Simulation summary

Within r2SCAN meta-GGA, MnInAsSe (space group R3m) (remark: not the ground state) is found to have a bulk modulus of 55 GPa.

MgLa2Cu3Al4 (space group P-4m2) was studied in r2SCAN meta-GGA, where its bulk modulus equals 78 GPa.

Cl (space group Pbca) (at 6 GPa) was studied in HSE12s, where its CBM effective mass equals 1.15 m₀.

Within r2SCAN meta-GGA, ZrCuAl (space group Imma) (on the lattice of TiCuAl) (remark: doubtful) is found to have a density of states within about 0.2 eV of the Fermi energy of 0.482 states/eV per atom and a highest spin moment of any atom of 0.624 Bohr magnetons.